Calculated properties

Nb6CN5 [P-3m1] by PET-OMat-S (machine-learned potential) (remark: without LO-TO splitting) → highest optical phonon frequency at Γ 675 cm⁻¹
Cd₂GeSiAs₄ [I4̄] by PET-MAD-S 1.6 (machine-learned potential) → formation enthalpy -0.2 eV per atom